Simulation summary

rhombohedral AlF3, Ta(i) center
functional: r²SCAN
remark: this charge state isn't settled
nearest-neighbor Ta-F distance (charge state +3): 2.08 Å